Task: estimate the rev-vdW-DF2 result for the reaction Sc(Me-amd)Cp2* → Sc(CH3NC(CH3)NCH2)Cp2* + H* on Al/Sc-terminated Al3Sc(111) precovered with 10.3 Sc per nm² (2.03 nm² cell, Me-amd: N,N'-dimethylacetamidinate) (remark: this method missed its lab check on clean surfaces' barriers; the clean surface was searched harder than the layer; it binds differently on the clean surface; further bonds break past the saddle).
Answer: TS energy shift, covered minus clean surface, gas-referenced -4.02 eV

Task: estimate the PBEsol on r²SCAN+rVV10 geometries result for substitutional tungsten at the Hf site in the 180° polarization domain wall lying on (100) in Pca2_1 HfO2 (with the tetragonal pattern reversed and the polar layers in register, charge +2, defect at (0, 0, 0) of the non-polar parent's cell, one defect per 51 Å² of wall, wall moving with oxygen crossing the cation plane) (remark: not checked against measurements; uncorrected for its images' field, which can attract the wall).
Answer: easier-direction activation barrier for a domain-wall step across the defect 0.161 eV, Ea for the wall step through the defect, harder direction 0.276 eV, overall energy barrier for the domain wall to pass the defect, easier direction 0.262 eV and Ea for domain-wall motion past the defect (overall, hard direction) 0.276 eV